DFT results

Task: estimate the PBE result for hexagonal PtPb.
Answer: lowest optical phonon at the zone centre (negative if imaginary) 67.33 cm⁻¹

Q: What does PBEsol give for AlB2-type VB$_2$ (P6/mmm)?
A: The lowest optical phonon at the zone centre (negative if imaginary) is 485.1 cm⁻¹.

Q: What does LDA give for SnSi3Ge4 (Pmm2)?
A: The lowest optical phonon at the zone centre (negative if imaginary) is 55.91 cm⁻¹.

Q: What does PBE+D3(BJ) give for hexagonal ZnGeN$_2$ (P-6m2)?
A: The lowest optical phonon at the zone centre (negative if imaginary) is -221.4 cm⁻¹.

Q: What does PBE+D3(BJ) give for hexagonal InTe (P6$_3$/mmc) (+0.75% uniaxial deformation along [11-20])?
A: The lowest optical phonon at the zone centre (negative if imaginary) is 16.81 cm⁻¹.

Task: estimate the revPBE result for Si2GeSn (P-4m2).
Answer: lowest optical phonon at the zone centre (negative if imaginary) 80.78 cm⁻¹

Q: What does LDA give for wurtzite CdS?
A: The lowest optical phonon at the zone centre (negative if imaginary) is 41.59 cm⁻¹.

Q: What does PET-OMat-S (machine-learned potential) give for AgAuBr2 (R-3m)?
A: The lowest optical phonon at the zone centre (negative if imaginary) is -60.38 cm⁻¹.

Task: estimate the rev-vdW-DF2 result for hexagonal BP (P-6m2).
Answer: lowest optical phonon at the zone centre (negative if imaginary) 41.20 cm⁻¹

Task: estimate the PBE result for rhombohedral CsGeCl3 (R3m) (+1.5% biaxial strain in the (0001) plane).
Answer: lowest optical phonon at the zone centre (negative if imaginary) 26.62 cm⁻¹

Q: What does MACE-MPA-0 (machine-learned potential) give for CsRbGeI6 (F-43m)?
A: The lowest optical phonon at the zone centre (negative if imaginary) is 10.67 cm⁻¹.

Q: What does LDA give for SnSe2 (Fd-3m) (on the lattice of SnS2)?
A: The lowest optical phonon at the zone centre (negative if imaginary) is 30.46 cm⁻¹.

Task: estimate the PBE result for rhombohedral Sc$_4$Ti$_3$O$_{12}$ (R-3).
Answer: lowest optical phonon at the zone centre (negative if imaginary) 89.09 cm⁻¹

Q: What does PET-OMat-S (machine-learned potential) give for orthorhombic PbSi$_5$C$_4$Ge$_2$ (Pmm2)?
A: The lowest optical phonon at the zone centre (negative if imaginary) is 71.94 cm⁻¹.

Task: estimate the LDA result for Sb2Se2Te (R-3m) (+1% biaxial strain in the (0001) plane).
Answer: lowest optical phonon at the zone centre (negative if imaginary) 59.69 cm⁻¹

Q: What does r2SCAN give for tetragonal Zn$_3$S$_2$Te (I-4m2) ((001)-plane biaxial strain: -1.5%)?
A: The lowest optical phonon at the zone centre (negative if imaginary) is 62.03 cm⁻¹.

Task: estimate the PBEsol result for rhombohedral Ga$_2$Al$_5$As$_5$Sb$_2$ (R3m).
Answer: lowest optical phonon at the zone centre (negative if imaginary) 32.39 cm⁻¹

Task: estimate the rev-vdW-DF2 result for monoclinic TaSnSe$_4$ (P2/m).
Answer: lowest optical phonon at the zone centre (negative if imaginary) -87.80 cm⁻¹

Q: What does LDA give for LaScAl2O6 (P4/mmm)?
A: The lowest optical phonon at the zone centre (negative if imaginary) is -250.6 cm⁻¹.

Q: What does MACE-MPA-0 (machine-learned potential) give for orthorhombic TaNbRu$_5$Co (Immm)?
A: The lowest optical phonon at the zone centre (negative if imaginary) is -25.73 cm⁻¹.

Q: What does MS2 give for zinc-blende GaAs (-3% uniaxial deformation along [001])?
A: The lowest optical phonon at the zone centre (negative if imaginary) is 275.4 cm⁻¹.

Q: What does PBEsol give for rhombohedral ordered Ge$_{0.1}$Si$_{0.9}$ (R3m)?
A: The lowest optical phonon at the zone centre (negative if imaginary) is 67.22 cm⁻¹.

Task: estimate the MACE-MPA-0 (machine-learned potential) result for MoWO5 (I4mm).
Answer: lowest optical phonon at the zone centre (negative if imaginary) -108.3 cm⁻¹

Task: estimate the PBE result for tetragonal Bi$_2$O$_2$Se (I4/mmm) ((110)-plane biaxial strain: +3.6%).
Answer: lowest optical phonon at the zone centre (negative if imaginary) -59.09 cm⁻¹